When AgTaTe3 [Cmcm] is calculated with PET-OMat-S (machine-learned potential), the shear modulus (Hill average) is 21.97 GPa, the Young's modulus (Hill average) is 57.34 GPa, the Poisson's ratio (Hill average) is 0.305, the longitudinal speed of sound in a polycrystal is 3.048 km/s, the transverse speed of sound in a polycrystal is 1.615 km/s and the elastic Debye temperature is 180.3 K.

We ran PET-OMat-S+D3(BJ) (machine-learned potential) on S2 Te1 Zn3 [No. 156] and found that its shear modulus (Hill average) is 27.23 GPa, its Young's modulus (Hill average) is 71.29 GPa, its elastic constant C11 is 104.7 GPa, its elastic constant C12 is 39.46 GPa, its elastic constant C13 is 37.67 GPa and its elastic constant C33 is 121.8 GPa.